Computed values

| crystal | space group | case | theory | remark | result |
|---|---|---|---|---|---|
| monoclinic O4 Sr1 | P2/m | - | DFT (r2SCAN) | - | volume 14.9 Å^3/atom |
| tetragonal Ca2 Ir1 La2 | P4/mmm | - | DFT (r2SCAN) | - | volume 37.0 Å^3/atom |
| orthorhombic As3 Ga4 P1 | Amm2 | - | GFN1-xTB (tight binding) | - | volume 24.9 Å^3/atom |
| NaAgCdSnS4 | I-4 | - | DFT (r2SCAN) | - | lowest zone-centre optic mode frequency (negative when imaginary) 40.89 cm⁻¹; ⟨ε∞⟩ 5.244; polarization-averaged long-wavelength refractive index 2.290 |
| orthorhombic Au1 K1 | Cmcm | - | DFT (PBEsol) | - | volume 31.1 Å^3/atom |
| trigonal C1 O1 Ti2 | P-3m1 | using the Ti2CN cell parameters | DFT (r2SCAN) | - | density of states within about 0.4 eV of the Fermi energy 0.476 states/eV per atom |
| trigonal Pb3 S4 Se2 Sn3 | P3m1 | - | PET-OMat-S (machine-learned potential) | without LO-TO splitting | highest-frequency Γ mode without LO–TO splitting 220 cm⁻¹ |
| tetragonal Ga1 Hf1 Ta1 Zn1 | I-4m2 | - | hybrid DFT (HSE06) | - | volume 17.0 Å^3/atom |